First-principles data

- amorphous Ga-Zn oxide (Ga:Zn = 5:1), O atom (bonded to 3 Ga; 3.00 Å from the defect) at an O vacancy with one H 3.9 Å away (charge +1; as H on metal; the missing O was bonded to 3 Ga; the metals nearest to the vacant site are Ga at 1.8 Å, Ga at 2.1 Å, Ga at 2.4 Å, Ga at 2.9 Å and Ga at 3.2 Å): HSE06 on r2SCAN geometries (remark: such values missed their lab check; a learned potential made the glass) C_Q(¹⁷O) 6.16 MHz